InGaZnO4 (P2/m), Ag on Ga's site, with its cations ordered, net spin 0 μB at charge 0 and 1 μB at charge -1 / DD-r2SCAN (remark: such barriers missed their lab check, and real ones can be far lower) / classical barrier for electron capture at charge state 0 (configuration-coordinate diagram) 0.31 eV / activation barrier for capture of an electron at charge 0, Marcus model 0.38 eV / classical barrier to hole trapping by the defect in charge state -1, from configuration-coordinate curves 0.31 eV / nonradiative hole capture barrier in the Marcus approximation, charge state -1 before capture 0.21 eV
MnBr(CO)3 → Mn(CO)3 + Br (gas phase) / r2SCAN-D4//ωB97X-D3(BJ) (remark: not checked against measurements) / bond strength (BDE, 0 K) 3.80 eV
the gas-phase oxidative addition Ir(acac)(CO)2 + CH3OH → IrH(CH3O)(acac)(CO)2, acac: acetylacetonate / ωB97X-D3(BJ) / net charge on the Ir atom in reactant 1 by Hirshfeld partitioning 0.09 e / internuclear distance of the reacting O–H bond in the second reactant 0.96 Å / O-H Mayer BO (reacting bond, reactant 2) 0.98 / O Hirshfeld charge (reactant 2) -0.26 e
reactant complex of the gas-phase ligand exchange Cu(acac)2 + Zn(C2H5)2 → Cu(C2H5)(acac) + Zn(C2H5)(acac), doublet; acac: acetylacetonate / ωB97X-D3(BJ) / entropy relative to the separated reactants at 298 K and 1 bar -186.1 J/(mol K) / overall charge on the first reactant's atoms by Hirshfeld (stockholder) partitioning 0.26 e / integrated spin density on the atoms of reactant 1 1.00
Sn_5 cluster on Ru(0001) with a 1/4 ML (2×2) O overlayer in hcp hollow sites, before reaction with the surface / r2SCAN+rVV10 (remark: this method missed its lab check; the slab's magnetism may be an artefact) / energy of the heaped or upright form less the flat-lying form 1.77 eV
a-SiO2 with a surface OH coverage of 4.1 per nm², reaction O-[C3H9Si]* + HfI4 → O-HfI3* + [C3H9Si]I at a full inhibitor layer of (dimethylamino)trimethylsilane (bound by SiMe3(NMe2) + H* → SiC3H9* + C2H7N; 2.8 per nm²), in-plane cell area 1.45 nm², pressure of the gas 10 Pa / transition-state theory on HSE06-D3(BJ)//r2SCAN+rVV10 (remark: not checked against measurements; one patch of a glass that a learned potential made; the slab has a lower form; with estimated vibrations) / base-10 logarithm of the per-site net rate in s⁻¹ at 150 °C, assuming no competing reactions -16.6 / base-10 logarithm of the per-site net rate in s⁻¹ at 250 °C, assuming no competing reactions -13.7 / base-10 logarithm of the per-site net rate in s⁻¹ at 350 °C, assuming no competing reactions -11.6
gaseous ZrCl2(OH), name: dichloro(hydroxo)zirconium / ωB97M-V//ωB97X-D3(BJ) / proportion of Zr 4d character in the vertically ionised molecular orbital 69 % / proportion of Zr 5s character in the vertically ionised molecular orbital 26 % / hole-orbital weight outside the occupied free-atom shells (vertical ionization) 5 % / rms radius of the orbital vacated by ionization without geometry relaxation 1.5 Å
self-trapped holes (a peroxide at charge +2) in amorphous In-Ga-Zn oxide (In:Ga:Zn = 3:2:1), on atoms within a few Å of an O site at the top of the valence band, originally bonded to Ga at 1.96 Å, Zn at 1.97 Å, Zn at 2.04 Å, In at 2.32 Å / HSE06 (relaxed in HSE06) (remark: a learned potential made the glass; not checked against measurements, and a related check on crystals missed; one site in one model) / correlation energy U including structural relaxation -0.47 eV